wurtzite boron nitride, sheared by +0.75% between the [11-20] and [0001] axes
functional: PET-OMAD-S (machine-learned potential)
energy difference ΔE with respect to the unstrained lattice: 0.311 meV/atom
shearing stress (τ): 2.308 GPa

6H-silicon carbide in P63mc, hexagonal, +3% uniaxial deformation along [0001]
functional: PET-OMat-S (machine-learned potential)
energy difference ΔE with respect to the unstrained lattice: 14.54 meV/atom
uniaxial stress (tension positive): 14.48 GPa

tetragonal lithium indium oxide, +2% equibiaxial strain in (001)
functional: PET-OMAD-S (machine-learned potential)
energy difference ΔE with respect to the unstrained lattice: 5.855 meV/atom
⟨σ∥⟩ (tension positive): 4.034 GPa

niningerite (magnesium sulfide), +3% [001] uniaxial strain, lateral dimensions fixed
functional: SevenNet-0 (machine-learned potential)
energy difference ΔE with respect to the unstrained lattice: 4.600 meV/atom
uniaxial stress (tension positive): 2.602 GPa

CdCl2-type cadmium bromide in R-3m, rhombohedral, +4.5% [11-20] uniaxial strain, lateral dimensions fixed
functional: PBE+D3(BJ)
energy difference ΔE with respect to the unstrained lattice: 7.133 meV/atom
uniaxial stress (tension positive): 1.839 GPa

wurtzite ZnS in P63mc, -3% biaxial strain in the (0001) plane, other dimensions held
functional: PBEsol
remark: doubtful
energy difference ΔE with respect to the unstrained lattice: 24.05 meV/atom

SrAlSiH in P3m1, -2.25% biaxial strain in the (0001) plane, other dimensions held
functional: PBEsol+D3(BJ)
energy difference ΔE with respect to the unstrained lattice: 12.68 meV/atom
⟨σ∥⟩ (tension positive): -5.333 GPa

rutile SnO2 in P42/mnm, +3% biaxial strain in the (001) plane
functional: rigid-ion Morse (force field)
energy difference ΔE with respect to the unstrained lattice: 25.84 meV/atom
⟨σ∥⟩ (tension positive): 10.96 GPa

KTaO3 in Pm-3m, +2.4% biaxial strain in the (001) plane
functional: PBEsol
energy difference ΔE with respect to the unstrained lattice: 20.81 meV/atom
⟨σ∥⟩ (tension positive): 10.54 GPa

gallium arsenide, -1.2% equibiaxial strain in (001)
functional: PBE
energy difference ΔE with respect to the unstrained lattice: 2.392 meV/atom
⟨σ∥⟩ (tension positive): -1.323 GPa

blue gold (AuIn2), +3% equibiaxial strain in (111)
functional: RPBE
remark: doubtful
energy difference ΔE with respect to the unstrained lattice: 11.18 meV/atom

trigonal indium aluminum nitride In2AlN3 in P-3m1, trigonal, -1.2% uniaxial deformation along [0001]
functional: PET-MAD-S 1.6 (machine-learned potential)
energy difference ΔE with respect to the unstrained lattice: 2.113 meV/atom
uniaxial stress (tension positive): -5.053 GPa

NaCl-type strontium telluride, +2.4% equibiaxial strain in (110)
functional: SevenNet-0 (machine-learned potential)
energy difference ΔE with respect to the unstrained lattice: 6.133 meV/atom
⟨σ∥⟩ (tension positive): 1.040 GPa

alpha-Ti in P63/mmc, +1.6% biaxial strain in the (0001) plane
functional: GFN1-xTB (tight binding)
energy difference ΔE with respect to the unstrained lattice: 7.872 meV/atom
⟨σ∥⟩ (tension positive): 3.993 GPa

gallium antimonide, -3% uniaxial deformation along [001]
functional: PBE
energy difference ΔE with respect to the unstrained lattice: 4.331 meV/atom
uniaxial stress (tension positive): -1.522 GPa

rock-salt lithium chloride in Fm-3m, cubic, +3% equibiaxial strain in (110)
functional: LDA
energy difference ΔE with respect to the unstrained lattice: 7.363 meV/atom
⟨σ∥⟩ (tension positive): 2.448 GPa